Computed values

compound  space group  case  functional  density of states within about 0.4 eV of the Fermi energy [states/eV per atom]
Ag4PtAu  P-3m1  4 + 4 superlattice  LDA  0.324
rhombohedral SrHg4As2  No. 166  -  LDA  0.351